Simulation summary

Crystal & Case & Functional & Remark & ¹³⁹La Fermi contact hyperfine coupling [MHz] & ¹³⁹La dipolar hyperfine term A_dip (A∥ = A_iso + 2A_dip) [MHz] \\
\hline
hexagonal La2O3 & (Al_La–N_O) defect complex, charge +2, spin 1/2, on the O site with 4 La at a mean 2.39 Å, about C1 symmetry, nucleus: La with 7 O at 2.33 to 2.82 Å and 1 N at 2.88 Å, 2.88 Å from the atom with the most spin & r²SCAN on HSE06 geometries & the isotropic part lacks core polarization & -14.2 & 4.28 \\